cluster of 3 Fe atoms on the bare TaC(100) surface, lowest in energy among the flat-lying isomers; r²SCAN+rVV10; shortest Fe-Fe internuclear distance in the cluster 2.33 Å; closest contact with a surface C atom 1.84 Å; net Bader charge of the cluster 0.38 e; sum of the Hirshfeld spin moments of the cluster atoms 9.1 μB; adhesion energy of the cluster to the support, without cluster relaxation energy (positive = attractive) 7.48 eV
Fe_3/SiO2(101) (α-cristobalite, 2.4 OSiMe3 nm⁻², 2.4 OH nm⁻²), lowest in energy among the flat-lying isomers; r²SCAN+rVV10 (remark: may include a change of the surface itself; an atom lies within the surface); shortest Fe-Fe internuclear distance in the cluster 2.22 Å; closest contact with a surface H atom 2.01 Å; net Bader charge of the cluster 0.44 e; sum of the Hirshfeld spin moments of the cluster atoms 8.2 μB; adhesion energy of the cluster to the support, without cluster relaxation energy (positive = attractive) 1.13 eV